First-principles data

[DFT-LDA] VOBr (vanadium(III) oxybromide), nanosheet, isotropic in-plane strain of +1.5%: magnetic moment = 0.7 Bohr magnetons per atom
[DFT (PBEsol)] Zn4S3Se [P3m1], at 3 GPa: computed E_gap = 1.7 eV
[LAK] Au1 Bi3 Cu2 [P-3m1]: near-Fermi-level density of states (DOS, window half-width ≈ 0.4 eV) = 0.448 states/eV per atom
[optB88-vdW] Ta2 Ti1 W2 [Cm], -3.6% uniaxial deformation along [001], cell otherwise fixed: near-Fermi-level density of states (DOS, window half-width ≈ 0.2 eV) = 1.091 states/eV per atom
[revTPSS] Nb2AsP [Imm2]: near-Fermi-level density of states (DOS, window half-width ≈ 0.2 eV) = 0.164 states/eV per atom
[DFT (PBEsol)] In2 N4 Sc1 Y1 [Pmmm], ε_[001] = +3%, uniaxial: cell parameter a = 3.275 Å, b = 4.659 Å, lattice parameter c = 6.782 Å, density ρ = 6.733 g cm⁻³, average nearest-neighbor distance = 2.314 Å, shortest bond length from N to its first coordination sphere = 2.290 Å
[r2SCAN meta-GGA] Nb1 Te4 W1, nanosheet (remark: doubtful: it includes the strain energy of another functional's geometry): E_form = -0.3 eV/atom
[DFT (PBE)] La1 Lu1 O2 S1 [P3m1]: compression modulus = 39 GPa